crystal	symmetry	system	method	remark	result
SnGeS2Se2	-	Ga substituting for Ge in a sheet, 25% Ga	r2SCAN	doubtful	vacuum work function 6.43 eV
cubic Hf₄Co₇Ge₆	Im3̄m	-	PBEsol	-	mean density of states in a window of roughly ±0.4 eV centred on EF 0.447 states/eV per atom